r²SCAN+rVV10 run on GeSc4STe6 (P-3m1) finished: calculated smallest direct gap = 0.863 eV